Task: estimate the r²SCAN-D4//ωB97X-D3(BJ) result for gaseous Mo(MeCp)(CO)(NO).
Answer: ΔE(singlet → triplet) 22.7 kJ/mol

Task: estimate the r²SCAN-D4//PBE0-D3(BJ) result for gaseous Ru(allyl)2 (remark: a ground state's spin is unsure).
Answer: energy of the triplet above the singlet 5.2 kJ/mol

Task: estimate the r²SCAN-D4//ωB97X-D3(BJ) result for gaseous Cu(NH2)2Cl (remark: spin-contaminated).
Answer: ΔE(singlet → triplet) 19.2 kJ/mol

Task: estimate the ωB97M(2)//PBE0-D3(BJ) result for gaseous Ru(PF3)4.
Answer: energy of the triplet above the singlet 51.6 kJ/mol

Task: estimate the ωB97M-V//ωB97X-D3(BJ) result for gaseous MoCpCl(CO)2.
Answer: ΔE(singlet → triplet) 5.5 kJ/mol